When wurtzite ZnO with Mg on 4.17% of the cation sites (stress-free, one quasi-random Zn46Mg2O48 cell, single domain) is calculated with DFT (LDA) (remark: not checked against measurements), the elastic constant C$_{11}$ is 220 GPa, the elastic constant C$_{12}$ is 138 GPa, the elastic constant C$_{13}$ is 123 GPa, the elastic constant C$_{33}$ is 235 GPa and the elastic constant C$_{44}$ is 38 GPa.
When gaseous NiI(NH2) (name: amidoiodonickel) is calculated with ωB97M-V//ωB97X-D3(BJ) (remark: a ground state's spin is unsure), the ΔE for cation relaxation from the neutral equilibrium structure to a rearranged structure is -0.27 eV.
We ran r2SCAN+rVV10//rev-vdW-DF2 on SiHCl3 adsorbed on Ir(111) (remark: the same calculation in rev-vdW-DF2 missed its lab check; some starts fell apart, so it may be short-lived) and found that its ΔE$_{ads}$ (negative for stable adsorption) is -0.63 eV and its ΔE$_{form}$ with HCl, SiH$_{4}$ and H$_{2}$ gases as the energy reference is -3.17 eV.
We ran r2SCAN+rVV10 on the reaction B-C + H2O → B-OH + H-C of one molecule with one B-C bond in SiBCN glass (H atomic fraction 8%, model stoichiometry Si$_{28}$B$_{24}$N$_{54}$C$_{8}$H$_{10}$) (at one 1.64 Å bond picked for a low transition state and for a low product, with the attacked B bonded to 1 N and 2 C, and the leaving C to 2 B and 2 Si at angles of 91°, 117° and 121° to the bond) (remark: the glass is a bond-switching model; this glass's gap and easiest reactions may be those of defects; the molecule splits at another bond first) and found that its zero-point vibrational energy correction to the reaction energy (isolated molecule and bare glass as reactants) is 0.16 eV.
When the aqueous cleavage of the In-O bond of In(OH)2(H2O)-OIn(OH)2(H2O) (a cluster model of In2O3) by Cl⁻ (3 further explicit waters, etchant at 1 mol/L, a path on which the metal first binds the new group) is calculated with r2SCAN-D4/SMD//B3LYP-D4 (remark: this method missed its lab check; the metal has fewer neighbors than in many solids, so may react far more easily than its film; the metal may hold too few waters; ωB97M-V's barriers on metals are below measured ones; forms with a further bridge, which can be much lower, were left out), the activation free energy at 25 °C (largest rise from the reactants or any earlier minimum) is 47.1 kJ mol⁻¹ and the log10 of the pseudo-first-order Eyring rate constant per bond in s⁻¹ at 25 °C and 1 mol/L etchant is 4.5.
We ran DFT-PBEsol on rock salt Al0.83Sc0.17N with Gd on 8.33% of the cation sites (stress-free, one quasi-random Al36Sc8Gd4N48 cell) (remark: the same calculation in r2SCAN+rVV10 missed its lab check) and found that its energy relative to the wurtzite phase is 175.9 meV per formula unit.
When the gas-phase reaction e + SiF$_{2}$(OSiH$_{3}$) → SiH$_{3}$O⁺ + SiF$_{2}$⁻ + e (ion-pair formation, rearranged cation) is calculated with r2SCAN-D4//ωB97X-D3(BJ) (remark: not checked against measurements), the minimum energy thermochemically required for the reaction at 0 K is 9.67 eV.
When the Cl-vacancy pair ($\mathrm{Cl_{C}}$–$\mathrm{V_{Si}}$) in 4H-SiC in P6$_{3}$mc (4H host, complex of charge -1 spanning the Si site (4 C atoms 1.88–1.89 Å away) and the C site (4 Si atoms 1.88–1.90 Å away)) is calculated with DFT-r2SCAN (remark: such values missed their lab check; the frozen core may make Si's shifts 10 to 20% too large), the initial-state ΔE$_{B}$(Si 2p) w.r.t. perfect crystal (one atom at r = 3.7 Å from defect center, higher-valued of 2 site types at this r) is -0.89 eV.
When the BH$_{3}$ adsorption complex on clean Cu(111) (molecularly adsorbed at 1.14 per nm²) is calculated with rev-vdW-DF2, the shortest adsorbate–surface B–Cu distance is 2.13 Å.
We ran PBEsol on HSE06 geometries on N on Si's site next to Sn on Si's site in diamond cubic Si in Fd-3m (charge 0, spin 1/2, about C3v symmetry, nucleus: Si with 4 Si at 2.35 to 2.37 Å, 7.63 Å from the atom with the most spin, mean of 3 alike) and found that its net spin within the atom's Voronoi cell is 0.007 electrons.
We ran transition-state theory with Eckart tunneling on PBE0-D3(BJ)//ωB97X-D3(BJ) (ωB97X-V for some structures) on the gas-phase reaction MoOCl4 + cyclo[CH2SiH2CH2SiH2] → MoO(CH2SiH2CH2SiH2Cl)Cl3 (second reactant: a molecular model of a carbosilane ring of two Si; surface modeled: a low-k organosilicate) (remark: not checked against measurements) and found that its log₁₀ of the rate coefficient in cm³ molecule⁻¹ s⁻¹ at 100 °C in the high-pressure limit is -29.8, its log₁₀ of the rate coefficient in cm³ molecule⁻¹ s⁻¹ at 200 °C in the high-pressure limit is -26.6, its log₁₀ of the rate coefficient in cm³ molecule⁻¹ s⁻¹ at 300 °C in the high-pressure limit is -24.6 and its log₁₀ of the rate coefficient in cm³ molecule⁻¹ s⁻¹ at 400 °C in the high-pressure limit is -23.1.
We ran RPBE-D3//r2SCAN+rVV10 on CO$_{2}$/hydroxylated bixbyite Y$_{2}$O$_{3}$(111), bridging OH density 3.1 nm⁻² (molecularly adsorbed at 0.52 per nm²) (remark: not checked against measurements) and found that its binding energy to the surface (negative if bound) is -1.02 eV.